Simulation summary

TASK predicts that interstitial O near the monoclinic ZrO2(001)/amorphous SiO2 interface (3.6 Å into the monoclinic ZrO2 from interface 1, bonded to 1 O + 3 Zr at charge +2, bonded to 3 Zr at charge -2) (remark: one site in one model; the defect moves or rebonds away from this site; its depth differs with its charge; the same calculation in HSE06 missed its lab check) has an effective correlation energy U (charge +1) of -0.56 eV and an effective correlation energy U (charge 0) of 1.56 eV.
HSE06 gives substitutional N on the O site in amorphous Ga-Zn-O (Ga:Zn = 1:1) (at an O site originally bonded to Ga at 1.85 Å, Ga at 1.89 Å, Zn at 2.12 Å, Zn at 2.25 Å) (remark: a learned potential made the glass; not checked against measurements, and a related check on crystals missed; a single hole may be bound too weakly; one site in one model) an effective correlation energy U of 0.52 eV.
HSE06 gives a Si vacancy near the interface of ZrO2/SiO2 on Si(001) (7.2 Å into the Si from interface 1, the upper (001) face of Si against SiO2, at a site bonded to 4 Si) (remark: one site in one model; a nearby site is lower; a lower state of another sort isn't counted; the defect moves or rebonds away from this site; this method missed its lab check) an effective correlation energy U (charge 0) of 0.25 eV.
HISS predicts that Si on Hf's site near the interface of Hf0.5Zr0.5O2/SiO2 on Si(001) (0.8 Å into the amorphous SiO2 from interface 2, the first interface of SiO2 with Hf0.5Zr0.5O2, at a site bonded to 5 O) (remark: one site in one model; includes a wider rearrangement of the stack; not converged with the cell's size; the same calculation in HSE06 missed its lab check) has an effective correlation energy U (charge -1) of -1.62 eV.
TASK predicts that a near-interfacial O_i defect in the SiO2-on-4H-SiC(11-20) structure (1.7 Å into the 4H-SiC from interface 2, bonded to 3 Si at charge +2, bonded to 1 C + 1 Si at charge -2) (remark: one site in one model; includes a wider rearrangement of the stack; the defect moves or rebonds away from this site; not converged with the cell's size; the same calculation in HSE06 missed its lab check) has an effective correlation energy U (charge +1) of -0.96 eV.
DD-PBE0 gives interstitial oxygen in amorphous indium gallium zinc oxide (In:Ga:Zn = 4:1:1) (at a site where it rests at charge 0 as a peroxide ion, with O bonded to Ga at 2.00 Å, In at 2.26 Å, Zn at 2.30 Å, and O bonded to Zn at 1.99 Å, Ga at 2.03 Å, In at 2.28 Å) (remark: a learned potential made the glass; not checked against measurements, and a related check on crystals missed; a single hole may be bound too weakly; one site in one model; includes a lasting rearrangement of the glass) an effective correlation energy U of 0.18 eV.
TASK predicts that a V_Ge center in the near-interface region of SiO2-on-Si0.75Ge0.25(110) with Si0.75Ge0.25 strained in plane to Si (2.6 Å into the Si0.75Ge0.25 from interface 2, at a site bonded to 4 Si) (remark: one site in one model; includes a wider rearrangement of the stack; the defect moves or rebonds away from this site; not converged with the cell's size; the same calculation in HSE06 missed its lab check) has an effective correlation energy U (charge -1) of 0.54 eV.
HISS predicts that a near-interfacial C_i defect in the Al2O3-on-4H-SiC(0001) structure (0.7 Å into the amorphous Al2O3 from interface 1, the Si face, (0001), of 4H-SiC against Al2O3, bonded to 1 C + 3 Si at charge +2, bonded to 4 Si at charge -2) (remark: one site in one model; includes a wider rearrangement of the stack; the defect moves or rebonds away from this site; its depth differs with its charge; the same calculation in HSE06 missed its lab check) has an effective correlation energy U (charge +1) of -1.79 eV.
TASK predicts that a Si vacancy near the interface of Si4O5N2 on Si(001) (1.0 Å into the Si from interface 1, at a site bonded to 1 O + 3 Si) (remark: one site in one model; its rebonding leaves an atom further out short of a bond; the same calculation in HSE06 missed its lab check) has an effective correlation energy U (charge +1) of 0.68 eV.
HISS gives N on O's site near the interface of Al2O3 on Al0.25Ga0.75N(0001) (2.9 Å into the amorphous Al2O3 from interface 2, the N face, (000-1), of Al0.25Ga0.75N against Al2O3, at a site bonded to 3 Al) (remark: one site in one model; includes a wider rearrangement of the stack; not converged with the cell's size; its depth differs with its charge; the same calculation in HSE06 missed its lab check) an effective correlation energy U (charge +2) of 1.45 eV.
HSE06 predicts that Ga substituting for Hf near the a-HfO2/a-In3GaZn2O8 interface (0.1 Å into the amorphous In3GaZn2O8 from interface 1, at a site bonded to 6 O) (remark: one site in one model; involves a charge at which the stack's own anions bond to each other; this method missed its lab check) has an effective correlation energy U (charge 0) of -0.74 eV.
r2SCAN predicts that interstitial oxygen in amorphous indium gallium zinc oxide (In:Ga:Zn = 2:1:1) (at a site where it rests at charge 0 as a peroxide ion, with O bonded to Ga at 2.01 Å, In at 2.18 Å, and O bonded to In at 2.20 Å, In at 2.21 Å, In at 2.60 Å) (remark: a learned potential made the glass; not checked against measurements, and a related check on crystals missed; a single hole may be bound too weakly; one site in one model; includes a lasting rearrangement of the glass) has an effective correlation energy U of -0.70 eV.
TASK predicts that interstitial-type B defect near the boundary of a SiO2 layer on Si3N4 (1.1 Å into the amorphous Si3N4 from interface 2, bonded to 1 N + 2 O at charge +3, bonded to 1 N + 1 O + 1 Si at charge -1) (remark: one site in one model; includes a wider rearrangement of the stack; its rebonding leaves an atom further out short of a bond; the defect moves or rebonds away from this site; the same calculation in HSE06 missed its lab check) has an effective correlation energy U (charge +2) of -1.45 eV and an effective correlation energy U (charge +1) of 2.55 eV.
TASK predicts that a near-interface W vacancy in the amorphous HfO2/monolayer WSe2 stack (3.2 Å into the monolayer WSe2 from interface 1, at a site bonded to 6 Se) (remark: one site in one model; the carrier is trapped on other atoms nearby; not converged with the cell's size; the same calculation in HSE06 missed its lab check) has an effective correlation energy U (charge -2) of 0.41 eV.
r2SCAN predicts that a near-interface V_Al in a pseudomorphic Al0.5Ga0.5N/GaN(0001) heterostructure (1.0 Å into the Al0.5Ga0.5N from interface 2, the N face, (000-1), of GaN against Al0.5Ga0.5N, at a site bonded to 4 N) (remark: one site in one model; the same calculation in HSE06 missed its lab check) has an effective correlation energy U (charge -1) of 0.43 eV and an effective correlation energy U (charge -2) of 0.33 eV.
TASK predicts that an O vacancy near the interface of amorphous Al2O3 on bixbyite In2O3(001) (5.1 Å into the amorphous Al2O3 from interface 2, at a site bonded to 3 Al) (remark: one site in one model; a nearby site is lower; a lower state of another sort isn't counted; the defect moves or rebonds away from this site; a lower structure may be missing; the same calculation in HSE06 missed its lab check) has an effective correlation energy U (charge +1) of -0.90 eV.
HSE06 gives oxygen vacancy near the a-ZrO2/a-Al2O3 interface (0.1 Å into the amorphous Al2O3 from interface 1, at a site bonded to 2 Al + 1 Zr) (remark: one site in one model; this method missed its lab check) an effective correlation energy U (charge 0) of 1.18 eV and an effective correlation energy U (charge -1) of 0.55 eV.
r2SCAN predicts that interstitial O in amorphous In-Ga-Zn oxide (In:Ga:Zn = 1:1:2) (at a site where it rests at charge 0 as a peroxide ion, with O bonded to Ga at 1.94 Å, Zn at 1.98 Å, Zn at 2.24 Å, and O bonded to Zn at 2.09 Å, Zn at 2.22 Å) (remark: a learned potential made the glass; not checked against measurements, and a related check on crystals missed; a single hole may be bound too weakly; one site in one model) has an effective correlation energy U of 0.11 eV.
HISS gives Ga substituting for Hf near the a-HfO2/a-InGaZn4O7 interface (6.0 Å into the amorphous HfO2 from interface 2, at a site bonded to 6 O) (remark: one site in one model; involves a charge at which the stack's own anions bond to each other; a charge may be bound only by the small cell; the same calculation in HSE06 missed its lab check) an effective correlation energy U (charge +1) of 2.24 eV and an effective correlation energy U (charge 0) of -0.88 eV.
r2SCAN gives interstitial oxygen near the interface between amorphous SiO2 and the underlying amorphous InGaZnO4 (1.8 Å into the amorphous SiO2 from interface 1, bonded to 2 Si at charge +2, bonded to 2 Si at charge -2) (remark: one site in one model; the same calculation in HSE06 missed its lab check) an effective correlation energy U (charge -1) of 0.33 eV.
HSE06 (relaxed in HSE06) gives an interstitial O2 molecule in amorphous Ga-Zn oxide (Ga:Zn = 2:1) (at a site beside a void where it rests at charge 0 as a triplet O2 molecule, with O bonded to no metal, and O bonded to no metal) (remark: a learned potential made the glass; not checked against measurements, and a related check on crystals missed; one site in one model) an effective correlation energy U of -0.51 eV.
HISS gives interstitial molecular O2 in amorphous indium zinc oxide (In:Zn = 1:2) (mean over sites beside voids) (remark: a learned potential made the glass; not checked against measurements, and a related check on crystals missed) an effective correlation energy U of 0.67 eV.
r2SCAN+rVV10 gives a near-interface oxygen interstitial in a-HfO2/ML-WS2 (3.7 Å into the amorphous HfO2 from interface 2, bonded to 2 Hf at charge 0, bonded to 4 Hf at charge -2) (remark: one site in one model; includes a wider rearrangement of the stack; the defect moves or rebonds away from this site; its depth differs with its charge; the same calculation in HSE06 missed its lab check) an effective correlation energy U (charge -1) of -1.05 eV.
TASK predicts that oxygen vacancy near the a-La2O3/a-SiO2 interface (1.5 Å into the amorphous La2O3 from interface 2, at a site bonded to 4 La) (remark: one site in one model; a nearby site is lower; a lower state of another sort isn't counted; not converged with the cell's size; a lower structure may be missing; the same calculation in HSE06 missed its lab check) has an effective correlation energy U (charge +1) of 0.23 eV.
TASK predicts that N substituting for O near the a-Al2O3/a-InGaZnO4 interface (0.6 Å into the amorphous InGaZnO4 from interface 2, at a site bonded to 1 Al + 1 Ga + 1 In) (remark: one site in one model; not converged with the cell's size; the same calculation in HSE06 missed its lab check) has an effective correlation energy U (charge 0) of 0.68 eV.
TASK predicts that an O vacancy near the interface of Al2O3 on In-terminated InP(001) (0.1 Å into the amorphous Al2O3 from interface 1, the upper cation-terminated (001) face of InP against Al2O3, at a site bonded to 1 Al + 2 In) (remark: one site in one model; includes a wider rearrangement of the stack; not converged with the cell's size; a charge may be bound only by the small cell; the same calculation in HSE06 missed its lab check) has an effective correlation energy U (charge 0) of 1.72 eV.
TASK predicts that In substituting for Hf near the a-HfO2/a-In2O3 interface (0.4 Å into the amorphous HfO2 from interface 1, at a site bonded to 6 O) (remark: one site in one model; involves a charge at which the stack's own anions bond to each other; not converged with the cell's size; the same calculation in HSE06 missed its lab check) has an effective correlation energy U (charge 0) of -0.20 eV.
HISS gives interstitial O near the interface of HfO2 on GaN(0001) (3.3 Å into the GaN from interface 1, the Ga face, (0001), of GaN against HfO2, bonded to 4 Ga at charge +2, bonded to 2 Ga + 1 N at charge 0) (remark: one site in one model; includes a wider rearrangement of the stack; the defect moves or rebonds away from this site; the same calculation in HSE06 missed its lab check) an effective correlation energy U (charge +1) of 0.13 eV.
TASK predicts that interstitial H near the interface of h-BN on monolayer WSe2 (3.3 Å into the h-BN from interface 2, bonded to 1 N at charge +1, bonded to 2 B at charge -1) (remark: one site in one model; includes a wider rearrangement of the stack; not converged with the cell's size; the same calculation in HSE06 missed its lab check) has an effective correlation energy U (charge 0) of -1.80 eV.
HSE06 predicts that interstitial H near the SiO2/GaN(1-100) interface (5.3 Å into the GaN from interface 1, bonded to 1 N at charge +1, bonded to 3 Ga at charge -1) (remark: one site in one model; its depth differs with its charge; this method missed its lab check) has an effective correlation energy U (charge 0) of -1.72 eV.
TASK gives O interstitial near the interface of SiO2 and Si0.5Ge0.5(001) strained to Si (0.1 Å into the Si0.5Ge0.5 from interface 1, bonded to 2 Si at charge 0, bonded to 2 Si at charge -2) (remark: one site in one model; its rebonding leaves an atom further out short of a bond; the same calculation in HSE06 missed its lab check) an effective correlation energy U (charge -1) of -2.85 eV.
r2SCAN gives a V_O defect in the vicinity of the interface between Al2O3 and the Ga-terminated (001) surface of GaAs (0.1 Å into the amorphous Al2O3 from interface 2, the lower cation-terminated (001) face of GaAs against Al2O3, at a site bonded to 1 Al + 2 Ga) (remark: one site in one model; the same calculation in HSE06 missed its lab check) an effective correlation energy U (charge 0) of 1.61 eV and an effective correlation energy U (charge -1) of 0.20 eV.